Calculated properties

- clean anatase TiO2(101), surface Ti atom (bonded to 5 O, and to F of the adsorbate; 0.7 Å below the adsorbate-free surface's top heavy atom; one of 2 alike) beside intact adsorbed MoF6, adsorbed at an areal density of 0.86/nm²: HSE06 ΔSCF on r²SCAN+rVV10 geometries (remark: its lab check passed, but had no case like this; at best metastable, as a reacted form is lower; less sure for a transition metal in a compound) ΔBE(Ti 2p3/2) vs. the substrate peak 0.01 eV